Calculated properties

compound & symmetry & system & functional & remark & result & expt. \\
\hline
monoclinic Cu₂InAlS₂Se₂ & C2 & neutral Cu vacancy (VCu) (site 1 of 2), cell size N_atoms = 32 & HSE06 & - & calculated widest gap near the Fermi level 1.927 eV; calculated gap between filled and empty levels 0.000 eV & - \\
stannite Cu₂HgGeS₄ & I4̄2m & substitutional Fe impurity at the Ge site (FeGe), 1 of 4 replaced & HSE06 & - & calculated widest gap near the Fermi level 0.815 eV; calculated gap between filled and empty levels 0.000 eV; net spin moment of the cell 4 μB; largest spin moment on one atom 3.735 μB & undoped Cu2HgGeS4 (high-temperature orthorhombic, Pmn21): band gap 1.6 eV \\
Zn4O3S & I-42m & Cl substituting for S, 1 in 4 & PBEsol & - & calculated widest gap near the Fermi level 0.647 eV; calculated gap between filled and empty levels 0.000 eV & - \\
zinc-blende InP & F-43m & - & LAK & - & calculated widest gap near the Fermi level 1.579 eV; calculated gap between filled and empty levels 1.579 eV & band gap 1.29 eV (zinc-blende) \\
tetragonal KNaLaTaO₅ & P4/nmm & substitutional Mo impurity at the Ta site (MoTa), 1 of 4 replaced & r2SCAN0 & doubtful & calculated widest gap near the Fermi level 3.523 eV & - \\
tetragonal Mg₃Cd₃Zn₂S₈ & P4̄ & substitutional Be impurity at the Mg site (BeMg) (site 1 of 2), 1 of 6 replaced & r2SCANh & - & calculated widest gap near the Fermi level 3.265 eV; calculated gap between filled and empty levels 3.265 eV & - \\
orthorhombic Ga₆AlAs₇ & Imm2 & neutral Ga vacancy (VGa) (site 3 of 3), cell size N_atoms = 28 & HSE06 & - & calculated widest gap near the Fermi level 0.931 eV; calculated gap between filled and empty levels 0.000 eV & - \\
MgSiO3 & Imm2 & neutral O vacancy (site 4 of 4), 30-atom cell & DD-RSH-CAM & - & calculated widest gap near the Fermi level 5.981 eV; calculated gap between filled and empty levels 5.981 eV & undoped MgSiO3 (enstatite, Pbca): band gap 8.8 eV (300 K, normal-incidence specular reflectance) \\
SrPb3Ti4O12 & Amm2 & neutral Pb vacancy (site 1 of 3), 40-atom cell & PBEsol & - & calculated widest gap near the Fermi level 1.051 eV; calculated gap between filled and empty levels 0.492 eV & - \\
rhombohedral BaB₂GeO₆ & R3̄ & - & HISS & - & calculated widest gap near the Fermi level 7.180 eV; calculated gap between filled and empty levels 7.180 eV & - \\
SiC & P3m1 & Ni substituting for Si (site 5 of 5), 1 in 35 & r2SCAN+rVV10 & - & calculated widest gap near the Fermi level 0.770 eV; calculated gap between filled and empty levels 0.000 eV & undoped SiC (6H, P63mc): band gap 3.02 eV \\
tetragonal BaTiO3 & P4mm & - & ωB97X & - & calculated widest gap near the Fermi level 8.360 eV; calculated gap between filled and empty levels 8.360 eV & band gap 3.4 eV (bulk) \\